Calculated properties

crystal & space group & theory & remark & alloy formation enthalpy from the Cmmm parent compounds Au$_{3}$Ag and Cd$_{3}$Ag [meV/atom] \\
\hline
Cd-Au-Ag compound Cd$_{3}$Au$_{3}$Ag$_{2}$ & #12 & MS-PBEl & doubtful: it includes the strain energy of another functional's geometry & -114.7 \\